formula; space group; system; functional; remark; linear strain dependence of the formation energy under in-plane biaxial tension on (001), defect charge -1, Fermi level pinned at the valence band edge [meV/%]; dE_f/dε (uniaxial stress ∥ [100], tensile ε > 0, q = -1, EF = E_VBM) [meV/%]
monoclinic HfO2; P21/c; Ti on Hf's site, in its lowest form at each charge; DFT-HSE06; "the supercell may bias an open shell's anisotropy; not checked against measurements"; 8; -30